CrLa₃N₅ (I4/mcm, #140)
functional: r2SCAN
magnetization M: 0.00 Bohr magnetons per atom

Al₄ScY (F4̄3m, #216)
functional: PBEsol
magnetization M: 0.00 Bohr magnetons per atom